An ordered monolayer of the thiol C4H10S (R-SH → RS* + H*, R = butyl, H* on a surface anion) on uncoated GaN(10-10) substrate was studied in BEEF-vdW on rev-vdW-DF2 geometries (remark: this kind of calculation missed its lab check), where its surface coverage that minimizes the energy per molecule (out of 2.43, 3.04 and 4.06) equals 2.43 molecules/nm².

An ordered monolayer of the carboxylic acid C7H6O2 (R-COOH → RCOO* + H*, R = phenyl, H* on a surface anion) on bare tetragonal SrTiO3(001), TiO2-ended was studied in r2SCAN+rVV10 on rev-vdW-DF2 geometries (remark: this kind of calculation missed its lab check), where its surface coverage that minimizes the energy per molecule (out of 2.2, 3.3 and 4.95) equals 3.30 molecules/nm².

An ordered monolayer of the carboxylic acid C9H18O2 (R-COOH → RCOO* + H*, R = octyl, H* on a surface anion) on pristine (10-10) surface of wurtzite ZnO was studied in rev-vdW-DF2 (remark: this kind of calculation missed its lab check), where its surface coverage that minimizes the energy per molecule (out of 2.98, 3.98 and 4.47) equals 2.98 molecules/nm².

Within r2SCAN+rVV10 on rev-vdW-DF2 geometries, an ordered monolayer of the carboxylic acid C12H22O2 (R-COOH → RCOO* + ½ H2, R = undec-10-enyl) on bare (100)-oriented copper surface (remark: this kind of calculation missed its lab check) is found to have a surface coverage that minimizes the energy per molecule (out of 3.94, 4.51 and 5.26) of 5.26 molecules/nm².

Within rev-vdW-DF2, an ordered monolayer of the alcohol C12H26O (R-OH → RO* + ½ H2, R = dodecyl) on bare (111)-oriented rhodium surface (remark: this kind of calculation missed its lab check) is found to have a surface coverage that minimizes the energy per molecule (out of 4.02, 4.6 and 5.36) of 4.02 molecules/nm².

Within rev-vdW-DF2, an ordered monolayer of the silanetriol C8H20O3Si (O-H* + R-Si(OH)3 → O-Si(OH)2R* + H2O, R = octyl) on hydroxylated rutile SnO2(110), with 4.7 terminal OH and 4.7 bridging OH per nm² (remark: this kind of calculation missed its lab check; sensitive to the slab's thickness; the silanes aren't cross-linked) is found to have a most favorable packing density by energy per molecule (3.11 or 4.66) of 3.11 molecules/nm².

Within rev-vdW-DF2, an ordered monolayer of the amine C18H39N (R-NH2 → RNH2*, R = octadecyl) on uncoated NiAl(110) substrate (remark: this kind of calculation missed its lab check) is found to have a most favorable packing density by energy per molecule (3.46 or 4.33) of 4.33 molecules/nm².

Within BEEF-vdW on rev-vdW-DF2 geometries, an ordered monolayer of the phosphonic acid C4H11O3P (R-PO(OH)2 → RPO3* + H2, R = butyl) on bare Au(111) (remark: this kind of calculation missed its lab check; without the herringbone reconstruction) is found to have a surface coverage that minimizes the energy per molecule (out of 3.43, 3.92 and 4.58) of 3.92 molecules/nm².

An ordered monolayer of the carboxylic acid C7HF5O2 (R-COOH → RCOO* + H*, R = pentafluorophenyl, H* on a surface anion) on bare (101) surface of anatase TiO2 was studied in BEEF-vdW on rev-vdW-DF2 geometries (remark: this kind of calculation missed its lab check), where its surface coverage that minimizes the energy per molecule (out of 2.07, 2.58 and 3.45) equals 2.58 molecules/nm².